First-principles data

[r²SCAN with HSE06 band edges] cesium tetrafluoroantimonate(III) (No. 55), F vacancy (V_F), Wyckoff position 4g (0.11, 0.72, 0): emission linewidth at 300 K for hole capture by the 0 charge state = 0.91 eV
[r²SCAN with HSE06 band edges] Rb2Cu2TiS4 (No. 132), Co replacing Cu (Co_Cu), in the growth limit that most favours this defect (remark: further charges may be stable): defect formation energy of the +1 charge state for EF at the valence band edge = -0.81 eV, defect formation energy of the 0 charge state for EF at the valence band edge = 0.01 eV, defect formation energy of the -1 charge state for EF at the valence band edge = 2.59 eV, defect formation energy of the -2 charge state for EF at the valence band edge = 6.00 eV
[r2SCAN meta-GGA] TaW7 (No. 229), dilute Sn solute (remark: it replaces W): dissolution enthalpy under solute-saturated conditions = 1.82 eV, change in volume on solute incorporation = 3.8 Å³ per solute atom
[r2SCAN meta-GGA] aluminum arsenide, Fe_i diffusion, net charge 0, unpaired electrons: 2: barrier to long-range migration in 3D = 0.70 eV